Simulation summary

hexagonal MoRu3(10-10) surface in P6_3/mmc, hexagonal by DFT-r2SCAN → WF 4.7 eV
rhombohedral PrTh(0001) surface in R-3m, rhombohedral by DFT-r2SCAN → WF 3.4 eV
D019 Fe3Ge(10-10) surface by DFT-r2SCAN → WF 4.7 eV
ε1-Cu3Ge(011) surface in Pmmn, orthorhombic by DFT-PBEsol → WF 4.6 eV [expt.: Cu3Ge (ε1, orthorhombic, Pmmn): work function = 4.47 eV (film, epitaxial on c-plane sapphire, average, calibrated against HOPG, KPFM)]
monoclinic Zr2Ti2C3(101) surface in C2/m, monoclinic by DFT-r2SCAN → WF 3.5 eV
orthorhombic Dy3SiS2(001) surface in Immm, orthorhombic by DFT-r2SCAN → WF 2.4 eV
tetragonal GdPd2Si2(103) surface in I4/mmm, tetragonal by DFT-r2SCAN → WF 4.1 eV
monoclinic Pt6Si5(103) surface in P2_1/m, monoclinic by DFT-r2SCAN → WF 4.8 eV